First-principles data

monoclinic Sr₄TmO₁₀B₃ (Cm, No. 8) by r²SCAN+rVV10 (remark: 4f moments left out) → net magnetization 0.00 μB/atom
CuGaTeS (I212121) by r²SCAN+rVV10 → calculated density 5.42 g/cm^3, E_compound − E_competing phases 64 meV atom⁻¹, cohesive energy of the solid 3.64 eV atom⁻¹
rhombohedral Ni₃O₈ (R-3, No. 148) by DFT-r2SCAN → elongation of the Wulff polyhedron 1, Wulff shape flatness 1.159, mean surface energy of the equilibrium morphology 0.83 J/m^2, ΔE_f (5 nm particle) -0.487 eV atom⁻¹
tetragonal CoTmSi (P4/nmm, No. 129) by DFT-r2SCAN (remark: 4f moments left out) → net magnetization 0.00 μB/atom
tetragonal Ni₄V₄NbP₄ (I4/m, No. 87), face: (0 0 1) by a learned potential, on slabs that it relaxed and DFT didn't → area-weighted surface energy of the Wulff shape (MLIP-relaxed slabs, no DFT relaxation) 2.42 J/m^2, fractional contribution of the dominant facet family to the Wulff surface area, using MLFF-relaxed rather than DFT-relaxed slabs 24 %, flatness of the equilibrium crystal shape from slabs relaxed with a machine-learning potential rather than DFT 1.01, elongation of the Wulff polyhedron based on surface slabs relaxed by a machine-learned force field instead of DFT 1, sphericity Ψ of the Wulff construction from slabs optimized with a machine-learned interatomic potential and not with DFT 0.96, proportion of the equilibrium habit covered by {001} faces, based on MLP-relaxed slabs without DFT re-relaxation 2.4 %
triclinic Ga₃IrN₂₀O₅₆ (P1, No. 1) by DFT-r2SCAN → cell volume per atom 13.0 Å3/atom
orthorhombic CdSc₂N (Cmcm, No. 63) by DFT-r2SCAN → cell volume per atom 16.5 Å3/atom
tetragonal Pd₉Ti₂Sb (P4/mmm, No. 123) by DFT-r2SCAN → calculated bandgap 0.00 eV
tetragonal AgCu₂La₂ (P4/mbm, No. 127), (210) surface by DFT-r2SCAN (remark: perhaps lowered by a distortion) → specific surface energy 0.89 J/m^2
Cu2ZnSiTe4 (I-4) by r²SCAN+rVV10 → cell volume per atom 26.2 Å3/atom
orthorhombic ZnBaGeSe₄ (Ama2, No. 40) by r²SCAN+rVV10 → cell volume per atom 28.5 Å3/atom
trigonal Sc₃P₂Se (P-3m1, No. 164) by DFT-r2SCAN → γ (most stable face and termination) 0.77 J/m^2, work function Φ for the most stable facet and termination 3.43 eV
tetragonal Al₄PtDy₂Si₂ (I4/mmm, No. 139) by DFT-r2SCAN → G 63 GPa, Young's modulus E 159 GPa
hexagonal In₃AuPd₅ (P6₃/mcm, No. 193), (11-22) surface by DFT-r2SCAN → specific surface energy 1.18 J/m^2
monoclinic AlAgSeS (Cc, No. 9) by derived from HSE06, and from the study of doping limits (r²SCAN, against HSE06's band edges) → separation of the n-type and p-type Fermi-level pinning energies 1.67 eV
orthorhombic V₂TiC₂ (Immm, No. 71) by DFT-PBEsol → net magnetization 0.00 μB/atom